Q: What does HSE06 (relaxed in HSE06) give for N on O's site in amorphous InGaZnO4 of low density (5.24 g/cm³) (at an O site originally bonded to Ga at 1.86 Å, Ga at 1.90 Å, Zn at 2.03 Å, Zn at 2.27 Å) (remark: a learned potential made the glass; not checked against measurements, and a related check on crystals missed; the RPA puts such levels lower in energy; one site in one model; includes a lasting rearrangement of the glass)?
A: The (1-/1+) transition level below the conduction band is 1.48 eV.

Q: What does optB86b-vdW on r2SCAN geometries give for Ni$_\text{i}$ in cubic WN (space group Pm$\bar{3}$m) (remark: not checked against measurements)?
A: The heat of solution of Ni from bulk nickel is 1.64 eV.